BaTb2O4 [Pnma], absolute temperature 600 K / r²SCAN / κL: 2.8 W m-1 K-1 / lattice thermal conductivity without isotope scattering: 2.8 W m-1 K-1 / lattice thermal conductivity κL for 100 nm grains: 2.3 W m-1 K-1 / thermal diffusivity of the lattice: 1.1 mm²/s / CV/V: 2.52 MJ/(m³ K) / heat-capacity-weighted anharmonic phonon linewidth as a percentage of frequency: 5.5
Cu2AlBS4 [I-4], absolute temperature 600 K / r²SCAN / κL,a: 3.0 W m-1 K-1 / lattice thermal conductivity along [010]: 3.0 W m-1 K-1 / κL,c: 3.6 W m-1 K-1
cubic Cr3B7O13Br boracite, absolute temperature 300 K / r2SCAN+U / κL: 4.8 W m-1 K-1 / lattice thermal conductivity without isotope scattering: 4.8 W m-1 K-1 / lattice thermal conductivity κL for 100 nm grains: 3.3 W m-1 K-1 / thermal diffusivity of the lattice: 2.0 mm²/s / CV/V: 2.42 MJ/(m³ K) / heat-capacity-weighted anharmonic phonon linewidth as a percentage of frequency: 4.0
CoMn3O8 [R-3m], at 600 K / r2SCAN+U+rVV10 / κL: 42 W m-1 K-1 / lattice thermal conductivity without isotope scattering: 42 W m-1 K-1 / lattice thermal conductivity κL for 100 nm grains: 28 W m-1 K-1 / thermal diffusivity of the lattice: 12 mm²/s / CV/V: 3.61 MJ/(m³ K) / heat-capacity-weighted anharmonic phonon linewidth as a percentage of frequency: 0.81
VP2O7 [Fdd2], absolute temperature 600 K / r2SCAN+U / κL: 1.8 W m-1 K-1 / lattice thermal conductivity without isotope scattering: 1.8 W m-1 K-1 / lattice thermal conductivity κL for 100 nm grains: 1.7 W m-1 K-1 / thermal diffusivity of the lattice: 0.68 mm²/s / CV/V: 2.72 MJ/(m³ K) / heat-capacity-weighted anharmonic phonon linewidth as a percentage of frequency: 5.4
BaZnGeSe4 [Ama2], absolute temperature 300 K / r2SCAN+rVV10 / κL: 1.9 W m-1 K-1 / lattice thermal conductivity without isotope scattering: 2.0 W m-1 K-1 / lattice thermal conductivity κL for 100 nm grains: 1.3 W m-1 K-1 / thermal diffusivity of the lattice: 1.4 mm²/s / CV/V: 1.38 MJ/(m³ K) / heat-capacity-weighted anharmonic phonon linewidth as a percentage of frequency: 1.8
Mn3Co20B6 [Fm-3m], absolute temperature 600 K / r²SCAN (remark: metallic, and in good metals electrons carry most of the heat; by PBEsol, their part is 5.2 W/(m K) at 300 K; the lattice part leaves out scattering by electrons, so may be too high) / κL: 4.0 W m-1 K-1 / lattice thermal conductivity without isotope scattering: 4.0 W m-1 K-1 / lattice thermal conductivity κL for 100 nm grains: 3.2 W m-1 K-1 / thermal diffusivity of the lattice: 0.99 mm²/s / CV/V: 4.05 MJ/(m³ K) / heat-capacity-weighted anharmonic phonon linewidth as a percentage of frequency: 2.2
Na4Al3Ge3O12Br [P-43n], at 600 K / r²SCAN / κL: 2.0 W m-1 K-1 / lattice thermal conductivity without isotope scattering: 2.0 W m-1 K-1 / lattice thermal conductivity κL for 100 nm grains: 1.5 W m-1 K-1 / thermal diffusivity of the lattice: 0.88 mm²/s / CV/V: 2.30 MJ/(m³ K) / heat-capacity-weighted anharmonic phonon linewidth as a percentage of frequency: 5.3
Ti2Pt2InSb [I-42d], absolute temperature 600 K / r²SCAN / κL: 6.5 W m-1 K-1 / lattice thermal conductivity without isotope scattering: 6.5 W m-1 K-1 / lattice thermal conductivity κL for 100 nm grains: 3.8 W m-1 K-1 / thermal diffusivity of the lattice: 3.2 mm²/s / CV/V: 2.06 MJ/(m³ K) / heat-capacity-weighted anharmonic phonon linewidth as a percentage of frequency: 1.3
Ba3Mn2ScO9 [P6_3/mmc], absolute temperature 300 K / r2SCAN+U / κL: 3.9 W m-1 K-1 / lattice thermal conductivity without isotope scattering: 3.9 W m-1 K-1 / lattice thermal conductivity κL for 100 nm grains: 2.6 W m-1 K-1 / thermal diffusivity of the lattice: 1.5 mm²/s / CV/V: 2.55 MJ/(m³ K) / heat-capacity-weighted anharmonic phonon linewidth as a percentage of frequency: 2.0
LaCuHf2N4 [Cmcm], at 600 K / r²SCAN / κL: 2.7 W m-1 K-1 / lattice thermal conductivity without isotope scattering: 2.7 W m-1 K-1 / lattice thermal conductivity κL for 100 nm grains: 2.2 W m-1 K-1 / thermal diffusivity of the lattice: 0.87 mm²/s / CV/V: 3.07 MJ/(m³ K) / heat-capacity-weighted anharmonic phonon linewidth as a percentage of frequency: 5.9
SnMoO4 [I41md], at 300 K / r²SCAN / κL,a: 25 W m-1 K-1 / lattice thermal conductivity along [010]: 25 W m-1 K-1 / κL,c: 31 W m-1 K-1
SrCaCoF7 [Pnma], absolute temperature 300 K / r2SCAN+U / κL,a: 1.1 W m-1 K-1 / lattice thermal conductivity along [010]: 1.1 W m-1 K-1 / κL,c: 1.3 W m-1 K-1
Zn2GeSiN4 [P2_1], absolute temperature 600 K / r²SCAN / κL: 20 W m-1 K-1 / lattice thermal conductivity without isotope scattering: 20 W m-1 K-1 / lattice thermal conductivity κL for 100 nm grains: 7.8 W m-1 K-1 / thermal diffusivity of the lattice: 5.9 mm²/s / CV/V: 3.40 MJ/(m³ K) / heat-capacity-weighted anharmonic phonon linewidth as a percentage of frequency: 1.5
YBO3 (yttrium borate) [P-1], absolute temperature 300 K / r²SCAN / κL,a: 3.8 W m-1 K-1 / lattice thermal conductivity along [010]: 4.0 W m-1 K-1 / κL,c: 3.5 W m-1 K-1
CsPdTe [C2/m], absolute temperature 300 K / r2SCAN+rVV10 (remark: metallic, and in good metals electrons carry most of the heat; the lattice part leaves out scattering by electrons, so may be too high) / κL: 0.83 W m-1 K-1 / lattice thermal conductivity without isotope scattering: 0.83 W m-1 K-1 / lattice thermal conductivity κL for 100 nm grains: 0.70 W m-1 K-1 / thermal diffusivity of the lattice: 0.72 mm²/s / CV/V: 1.15 MJ/(m³ K) / heat-capacity-weighted anharmonic phonon linewidth as a percentage of frequency: 4.4